crystal & space group & case & method & remark & lowest stable charge state [e] \\
\hline
4H-SiC & P63mc & Ti on C's site, on the 2b site with 4 Si neighbours at a mean 1.88 Å & HSE06 & this method missed its lab check & -1 \\
2H-MoS2 & P63/mmc & interstitial W & DD-RSH-CAM & a lower state may be missing; a charge may not be stable; this method missed its lab check & -2 \\